* amorphous In-Ga-Zn-O (In:Ga:Zn = 3:2:1), Ga atom (bonded to 4 O; 3.26 Å from the defect) at an O vacancy holding one H (charge +1; as H on metal; the missing O was bonded to 4 In; nearest metals In at 2.0 Å, In at 2.2 Å, In at 2.2 Å, In at 2.3 Å and Ga at 3.3 Å): LAK on r2SCAN geometries (remark: such values missed their lab check; a learned potential made the glass) gallium-71 quadrupolar coupling C_Q -18.7 MHz